At the r2SCAN + spin-orbit coupling level, ScCo3C (Pm-3m) shows a spin magnetisation of 0.66 T.

At the r2SCAN+rVV10 level, Cs<sub>3</sub>Ag<sub>2</sub>CaBr<sub>9</sub> (#164) shows a width of hyperbolic range of 0.00 eV and a mean interband ε2 from 800 to 2500 nm of 7.2.

According to r2SCAN, BaZnGaGe<sub>2</sub> (#119) (remark: metallic, and in good metals electrons carry most of the heat) has a bulk over shear modulus of 1.76, a longitudinal sound speed of 3.96 km/s, a transverse sound speed of 2.25 km/s, a mean sound speed of 2.50 km/s, a Debye temperature of 264 K and a minimum lattice thermal conductivity of 0.59 W/(m K).

According to r2SCAN, calcium hexafluoroarsenate (#122) has a volume of 15.8 Å³ per atom.